Calculated properties

Crystal & Symmetry & Case & Method & Remark & Result \\
\hline
Rb₂AgBiCl₆ (rubidium silver bismuth chloride) & #87 & (100) surface plane, slab thickness = 11.0 Å & DFT-HSE06 & - & electron affinity (EA) 3.51 eV \\
Mg3Sc4Rh & P4/mmm & neutral Sc vacancy (13-fold site), 32-atom cell & r2SCAN+D3(BJ)-ATM & - & density of states within about 0.4 eV of the Fermi energy 0.805 states/eV per atom; spin polarisation in the vicinity of the Fermi level 11.74 %; maximum spin magnetic moment on a single atom 0.460 μB \\
BaMg₂Te₂S & #44 & - & PET-OMat-S (machine-learned potential) & - & V/N 30.2 Å³ per atom \\
TeSe₂ & #5 & neutral Te antisite on the Se site, 24-atom supercell & HSE06+D3(BJ) & - & calculated widest DOS gap near the Fermi level E_F 1.144 eV; calculated occupied-unoccupied gap 1.144 eV \\
Ga8AsSb7 & Amm2 & neutral As interstitial, 32-atom cell, from the pure elements & r2SCAN+D3(BJ)-ATM & doubtful: it includes the strain energy of another functional's geometry & formation enthalpy 2.47 eV \\
Zr₄FeCu₃ & #123 & - & DFT-PBEsol & - & compression modulus 135 GPa \\
Sc₂HfZrIr₂Co₂ & #115 & - & PET-OMat-S (machine-learned potential) & - & mixing enthalpy with respect to F4̄3m ScHfIrCo and F4̄3m ScZrIrCo 0.367 meV per atom \\
AgIn₂Te₃I(010) surface & #8 & slab thickness = 8.9 Å & AM05 & - & electron affinity (EA) 4.02 eV \\
Ba₂Ca₂As₂O & #139 & Ge-for-As substitution, substitution level 1/10 & DFT-HSE06 & - & substitution energy E_sub 2.58 eV \\
Mg₄NiAu₂(101̄0) surface & #166 & slab thickness = 5.2 Å & DFT-r2SCAN & - & density of states within about 0.2 eV of the Fermi energy 0.455 states/eV per atom \\
BSe (boron monoselenide) & #160 & freestanding sheet, 4-layer-thick film & TASK & - & calculated E_g (direct) 3.599 eV \\
Sr₂CaZn₉(100) surface & #12 & slab thickness = 4.5 Å & DFT-r2SCAN & - & calculated E_g 0.00 eV \\